Simulation summary

formula & symmetry & case & theory & remark & result \\
\hline
aqueous [Ge(OH)$_5$]⁻ + C$_2$H$_5$NO$_2$ ⇌ [Ge(C$_2$H$_3$NO$_2$)(OH)$_3$]⁻ + 2 H$_2$O & - & ligand, in any protonation state: acetohydroxamate & PBE0-D3(BJ)/SMD//B3LYP-D4 with 12 explicit outer waters & not checked against measurements, and ωB97M-V/SMD's mean absolute error on binding constants is 2.5 log units & log_10 K (25 °C) 5.8 \\
excess boron atom in a-Ru$_{50}$Ta$_{50}$ & - & mean over cells, without zero-point energy & PBEsol on rescaled r2SCAN geometries & not checked against measurements; a learned potential made the glass & solution energy at the most stable site per atom, relative to α-rhombohedral B -1.36 eV \\
the aqueous cleavage of the Si-O bond of Si(OSiH3)2(CH3)-OSiH3 (a cluster model of a low-k organosilicate) by HF with H3O⁺ & - & 3 further explicit waters, etchant at 1 mol/L, its parts already together, associative path & r2SCAN-D4/SMD//B3LYP-D4 & this method missed its lab check & Gibbs free energy of association of the separated reactants into the reactant complex at 25 °C 31.1 kJ mol⁻¹; free energy of activation from the separated reactants to the first transition state at 25 °C (Si–F bond formation with 2 hydrogen transfers) 83.5 kJ mol⁻¹; Gibbs free energy at 25 °C of adduct intermediate Int1 referenced to the infinitely separated reactants 82.0 kJ mol⁻¹; relative Gibbs energy of the adduct INT2 (25 °C, separated reactants as zero) 61.3 kJ mol⁻¹; G$_{rel}$ of the product complex (25 °C, reference: infinitely separated reactants) 26.5 kJ mol⁻¹ \\
a single Ir adatom on bare α-quartz SiO2(0001), closed by siloxane bridges & - & - & r2SCAN+rVV10 & - & nearest-neighbor O distance at the lowest-energy site 1.95 Å; vertical distance above the outermost atom of the clean surface, at the minimum-energy site 0.25 Å; QTAIM (Bader) charge at the minimum-energy site -0.22 e; unsigned Hirshfeld spin moment of the adatom in its ground-state adsorption site 0.81 μB \\
amorphous In-Ga-Zn-O (In:Ga:Zn = 1:4:1) & - & O atom (neighbours Ga at 1.90 Å (which has 4 O), Ga at 1.93 Å (5 O), Ga at 2.01 Å (5 O), Zn at 2.05 Å (4 O); 2.34 Å from the defect) at an O vacancy (charge 0; the missing O was bonded to 1 In, 1 Ga and 2 Zn; nearest metals Zn at 1.7 Å, In at 1.7 Å, Zn at 1.8 Å, Ga at 2.4 Å and Ga at 3.6 Å) & r2SCAN ΔSCF & not checked against measurements; a learned potential made the glass & O 1s core-level binding energy shift relative to the O average in the defect-free film 0.82 eV \\
N-decorated V_O near the interface between the (001) face of monoclinic HfO$_2$ and amorphous SiO$_2$ & - & 1.5 Å into the monoclinic HfO2 from interface 1 & DFT-HSE06 & one site in one model; a metastable level; includes a wider rearrangement of the stack; this method missed its lab check & E$_t$ − E$_V$ (+5/+4, m-HfO$_2$) 0.81 eV; E$_t$ − E$_V$ (+2/+1, m-HfO$_2$) 2.39 eV; E$_t$ − E$_V$ (+1/0, m-HfO$_2$) 1.68 eV \\
α-Al2O3 & R-3c & C on O's site next to Zn on Al's site, charge -1, spin 1, about C1 symmetry, nucleus: Al with 5 O at 1.86 to 1.99 Å and 1 C at 1.94 Å, 1.94 Å from the atom with the most spin & DD-PBE0 on HSE06 geometries & - & ²⁷Al quadrupolar coupling constant -9.29 MHz; spin-up minus spin-down electron count in the atom's Voronoi cell 0.053 electrons \\
surface reaction WOF$_4$(ads) + Si(CH$_3$)$_3$(ads) → WOF$_3$(ads) + SiF(CH$_3$)$_3$(ads) on W(110) & - & - & r2SCAN+rVV10//rev-vdW-DF2 & the same calculation in rev-vdW-DF2 missed its lab check; the path may rise further; a lower minimum lies just before the saddle; only an estimate, as no saddle converged; further bonds break past the saddle & activation barrier with respect to the separately adsorbed reactants 1.24 eV \\